Computed values

Calculations on PtZrSe2Te2 (space group Cm) with DFT-LDA (remark: doubtful: it includes the strain energy of another functional's geometry) yield a ΔHf of -0.72 eV atom⁻¹.
Calculations on Cu2La2O5 (space group Pbam) with AM05 yield a DOS within ~0.4 eV of EF of 0.251 states/eV per atom.
Calculations on the (010) face of InCuMgTe3 (space group Cm) (film 4.4 angstroms in thickness) with hybrid DFT (HSE06) yield a computed direct band gap of 2.319 eV.
Calculations on Cu2Lu2O5 (space group C2/m) with WC yield a computed band gap of 0.00 eV.
With hybrid DFT (HSE06), we obtain for GaAgSr2 (space group P4/mmm) a computed band gap of 0.00 eV.
With hybrid DFT (HSE06), we obtain for niobium-site tungsten (WNb) (site 4 of 4) in Nb4TaZrN6 (space group P3m1) (1/16 substitution) a DOS within ~0.4 eV of EF of 0.170 states/eV per atom.
Calculations on Sn3CuO4 (space group Amm2) with r²SCAN+rVV10 yield a unit-cell edge length a of 3.905 Å, a lattice parameter b of 7.273 Å, a c lattice constant of 9.545 Å, a density of 5.925 g cm⁻³, a mean nearest-neighbour distance of 2.052 Å and a mean layer spacing of 4.773 Å.
Calculations on the neutral aluminum self-interstitial (Al_i) in Al3Ga2BAs6 (space group Cm) (pure-element reservoirs, 72-atom supercell) with hybrid DFT (HSE06) (remark: doubtful: it includes the strain energy of another functional's geometry) yield an E_f of 1.62 eV.
Calculations on the (11-20) surface of CuTiGe (space group P63mc) (8.1 Å film) with OFR2 (remark: doubtful: it includes the strain energy of another functional's geometry) yield a surface energy γ of 1.71 J/m^2.
With PBEsol+DMFT, we obtain for MnIn2AlZn2S8 (space group C2/m) a maximum long-time d-shell magnetic moment in the paramagnetic phase of 3.943 Bohr magnetons and a largest instantaneous d-shell magnetic moment of 4.068 Bohr magnetons.
With DFT (r2SCAN), we obtain for chromium-site manganese (MnCr) in CrNa3H6 (space group R-3) (1/7 substitution) a substitution energy E_sub of 0.55 eV.
With BLYP, we obtain for tin-site titanium (TiSn) in a sheet of SnZrHfS6 (1/4 substitution) an E_vac − E_VBM of 6.34 eV.
Calculations on the (110) face of Au2YMg (space group P4/mmm) (film 4.8 angstroms in thickness) with MS0 (remark: doubtful) yield a DOS within ~0.2 eV of EF of 0.747 states/eV per atom.
Calculations on nitrogen-site germanium (GeN) (next to 3 Zr) in Zr3Si3N8 (space group R3) (1/16 substitution) with DFT-LDA (remark: doubtful: it includes the strain energy of another functional's geometry) yield a substitution energy E_sub of 6.79 eV.
Calculations on HfFe2Si2 (space group Pbcm) with vdW-DF-C09 yield a DOS within ~0.4 eV of EF of 0.645 states/eV per atom, a degree of spin polarisation around EF of -9.11 % and a highest spin moment of any atom of 0.971 Bohr magnetons.
Calculations on the (110) face of Sn3InSe4 (space group P4/mmm) (film 5.9 angstroms in thickness) with hybrid DFT (HSE06) yield an electron work function of 4.21 eV.